DFT results

According to DFT-PBEsol, Mg2La3In4 (C2/m, #12) has a density of states within about 0.2 eV of the Fermi level of 0.729 states/eV per atom, a shear modulus (Hill average) of 33.76 GPa, a Young's modulus (Hill average) of 82.43 GPa, a Poisson's ratio (Hill average) of 0.221, a longitudinal speed of sound in a polycrystal of 3.891 km/s and a transverse speed of sound in a polycrystal of 2.330 km/s.

According to DFT-PBEsol, the (010) surface of Pd2Ni3GeSi3 (Amm2) (21.5 Å film) has a density of states within about 0.2 eV of the Fermi level of 0.438 states/eV per atom.

According to DFT (r2SCAN), Ba5AgZn4(110) surface (P4/mmm, #123) (8.5 Å thick) has a density of states within about 0.2 eV of the Fermi level of 0.963 states/eV per atom.

According to HSE12s, LaPdGe2Si(100) surface (I4mm, #107) (6.7 Å thick) has a density of states within about 0.2 eV of the Fermi level of 0.504 states/eV per atom.

According to hybrid DFT (HSE06), the (110) surface of Hf3ZrCo2 (Pmc21) (11.4 Å film) has a density of states within about 0.2 eV of the Fermi level of 0.518 states/eV per atom.

According to hybrid DFT (HSE06), chromium aluminum carbide (Cr2AlC) (R-3m, #166) has a density of states within about 0.2 eV of the Fermi level of 0.435 states/eV per atom, a spin polarisation near the Fermi level of 38.13 % and a largest spin moment on one atom of 2.154 μB.

At the hybrid DFT (HSE06) level, RuRh(0001) surface (P-3m1, #164) (17.1 Å thick) shows a density of states within about 0.2 eV of the Fermi level of 0.833 states/eV per atom.

At the DFT-PBEsol level, the (110) surface of Fe2Ir3Zn (P4/mmm) (5.7 Å film) shows a density of states within about 0.2 eV of the Fermi level of 1.247 states/eV per atom, a spin polarisation near the Fermi level of 9.39 % and a largest spin moment on one atom of 2.640 μB.

According to DFT (LDA), VMo2 (Cmcm, #63) has a density of states within about 0.2 eV of the Fermi level of 0.552 states/eV per atom.

According to DFT-PBEsol, La2Rh(11-20) surface (R-3m, #166) (6.4 Å thick) has a density of states within about 0.2 eV of the Fermi level of 1.103 states/eV per atom.

According to BLYP, Mg2Ni4C(001) surface (I4_1/amd, #141) (5.6 Å thick) has a density of states within about 0.2 eV of the Fermi level of 0.807 states/eV per atom.

According to hybrid DFT (HSE06), the (10-10) surface of Y3Ag2Al (P-3m1) (4.4 Å film) has a density of states within about 0.2 eV of the Fermi level of 0.805 states/eV per atom.

According to DFT-PBEsol, Sm2Mo2C3 (C2/m, #12) has a density of states within about 0.2 eV of the Fermi level of 2.818 states/eV per atom, a spin polarisation near the Fermi level of 84.04 % and a largest spin moment on one atom of 5.311 μB.

At the rVV10 level, the (111) surface of RhNi3 (Pm-3m) (8.2 Å film) (remark: doubtful) shows a density of states within about 0.2 eV of the Fermi level of 1.747 states/eV per atom.

At the hybrid DFT (HSE06) level, Co4NiAl5 (P4/mmm, #123) shows a density of states within about 0.2 eV of the Fermi level of 0.252 states/eV per atom.

According to DFT (r2SCAN), the (10-10) surface of HfPdAs (P-62m) (11.5 Å film) has a density of states within about 0.2 eV of the Fermi level of 0.550 states/eV per atom.

At the DFT (LDA) level, Zr3S(100) surface (I-4, #82) (10.7 Å thick) shows a density of states within about 0.2 eV of the Fermi level of 1.087 states/eV per atom.

According to DFT-PBEsol, HfIr5Al4(110) surface (P4/mmm, #123) (6.3 Å thick) has a density of states within about 0.2 eV of the Fermi level of 0.627 states/eV per atom.

At the r2SCAN+rVV10 level, Sr2PbGe2(100) surface (Cmmm, #65) (4.0 Å thick) (remark: doubtful) shows a density of states within about 0.2 eV of the Fermi level of 0.796 states/eV per atom.

At the DFT (r2SCAN) level, ordered Hf0.5Zr0.5N(010) surface (Pmmn, #59) (6.8 Å thick) shows a density of states within about 0.2 eV of the Fermi level of 0.324 states/eV per atom.

At the MS1 level, VNi3 (Pmmn, #59) shows a density of states within about 0.2 eV of the Fermi level of 0.775 states/eV per atom.

At the DFT-PBEsol level, Hf2PdH2(101) surface (I4/mmm, #139) (9.2 Å thick) shows a density of states within about 0.2 eV of the Fermi level of 0.677 states/eV per atom.

According to DFT-PBEsol, Ta2Mo3(0001) surface (R-3m, #166) (13.9 Å thick) has a density of states within about 0.2 eV of the Fermi level of 0.802 states/eV per atom.

At the vdW-DF2 level, Sc4AsSe3 (I4/mmm, #139) shows a density of states within about 0.2 eV of the Fermi level of 0.546 states/eV per atom.